compound	functional	remark	result
cubic NaBr(110)/half-Heusler LiZnN(110) heterojunction	r2SCAN+rVV10 with HSE06 band edges	-	valence band step from LiZnN to NaBr -2.60 eV; conduction band step from LiZnN to NaBr 0.841 eV
cubic CdSe(110)/rhombohedral SrCN2(11-20) heterojunction	r2SCAN+rVV10 with HSE06 band edges	-	valence band step from SrCN2 to CdSe 0.537 eV; conduction band step from SrCN2 to CdSe -2.48 eV
ε-GaSe(0001)/trigonal CaI2(0001) heterojunction	r2SCAN+rVV10 with HSE06 band edges	-	valence band step from CaI2 to GaSe 1.43 eV; conduction band step from CaI2 to GaSe -1.07 eV
trigonal AgScSe2(10-12)/monoclinic In6S7(001) heterojunction	r2SCAN+rVV10 with HSE06 band edges	-	valence band step from In6S7 to AgScSe2 0.425 eV; conduction band step from In6S7 to AgScSe2 1.07 eV
orthorhombic YF3(010)/tetragonal HfO2(100) heterojunction	r2SCAN+rVV10 with HSE06 band edges	-	valence band step from HfO2 to YF3 -2.45 eV; conduction band step from HfO2 to YF3 1.56 eV
hexagonal WSe2(0001)/rhombohedral RbTmO2(0001) heterojunction	r2SCAN+rVV10 with HSE06 band edges	4f levels left out	valence band step from RbTmO2 to WSe2 -0.554 eV; conduction band step from RbTmO2 to WSe2 -4.26 eV
Pnma MoO3(100) on Cmc21 K2S3(110)	r2SCAN+rVV10 with HSE06 band edges	-	valence band step from K2S3 to MoO3 -2.84 eV; conduction band step from K2S3 to MoO3 -2.00 eV
cubic SrF2(111)/tetragonal ZrO2(101) heterojunction	r2SCAN+rVV10 with HSE06 band edges	-	valence band step from ZrO2 to SrF2 -2.36 eV; conduction band step from ZrO2 to SrF2 1.02 eV